DFT results

LAK run on Sn4Ir4Sr3 (I-43m), r2SCAN-optimized geometry finished: ballistic conductance per area (across the (001) plane) = 0.254 ×10¹⁵ S/m², ballistic conductance per area (across the (110) plane) = 0.251 ×10¹⁵ S/m², ballistic conductance per area (across the (111) plane) = 0.245 ×10¹⁵ S/m²
r2SCAN run on Tl2Pt3 (P6_3/mmc), r2SCAN-optimized geometry finished: ballistic conductance per area (across the (0001) plane) = 0.0808 ×10¹⁵ S/m², ballistic conductance per area (across the (10-10) plane) = 0.0929 ×10¹⁵ S/m², ballistic conductance per area (across the (11-20) plane) = 0.0951 ×10¹⁵ S/m², ballistic conductance per area (across the (10-11) plane) = 0.0984 ×10¹⁵ S/m²
HSE06 run on LiAg2Ge (Fm-3m) (remark: not checked against measurements) finished: ballistic conductance per area (across the (001) plane) = 0.648 ×10¹⁵ S/m², ballistic conductance per area (across the (110) plane) = 0.640 ×10¹⁵ S/m², ballistic conductance per area (across the (111) plane) = 0.647 ×10¹⁵ S/m², ballistic conductance per area (mean over all planes) = 0.644 ×10¹⁵ S/m²
PBEsol run on KPb2 (P63/mmc), r2SCAN structure finished: ballistic conductance per area (across the (0001) plane) = 0.302 ×10¹⁵ S/m², ballistic conductance per area (across the (10-10) plane) = 0.314 ×10¹⁵ S/m², ballistic conductance per area (across the (11-20) plane) = 0.334 ×10¹⁵ S/m², ballistic conductance per area (across the (10-11) plane) = 0.336 ×10¹⁵ S/m²
HSE06 run on zirconium carbosulfide MAX phase, r2SCAN-optimized geometry finished: ballistic conductance per area (across the (0001) plane) = 0.170 ×10¹⁵ S/m², ballistic conductance per area (across the (10-10) plane) = 0.284 ×10¹⁵ S/m², ballistic conductance per area (across the (11-20) plane) = 0.282 ×10¹⁵ S/m², ballistic conductance per area (across the (10-11) plane) = 0.281 ×10¹⁵ S/m²
PBEsol run on MgCuAl2 (Cmcm), r2SCAN-optimized geometry with lattice parameters a < c < b finished: ballistic conductance per area (across the (111) plane) = 0.659 ×10¹⁵ S/m²
LAK run on GaNi2Lu6 (Immm), r2SCAN-relaxed structure, a < b < c finished: ballistic conductance per area (across the (001) plane) = 0.169 ×10¹⁵ S/m², ballistic conductance per area (across the (100) plane) = 0.287 ×10¹⁵ S/m², ballistic conductance per area (across the (010) plane) = 0.207 ×10¹⁵ S/m², ballistic conductance per area (across the (110) plane) = 0.248 ×10¹⁵ S/m², ballistic conductance per area (across the (101) plane) = 0.242 ×10¹⁵ S/m², ballistic conductance per area (across the (011) plane) = 0.192 ×10¹⁵ S/m²
LAK run on PbPdY (P-62m), r2SCAN-optimized geometry finished: ballistic conductance per area (across the (0001) plane) = 0.441 ×10¹⁵ S/m², ballistic conductance per area (across the (10-10) plane) = 0.160 ×10¹⁵ S/m², ballistic conductance per area (across the (11-20) plane) = 0.157 ×10¹⁵ S/m², ballistic conductance per area (across the (10-11) plane) = 0.395 ×10¹⁵ S/m²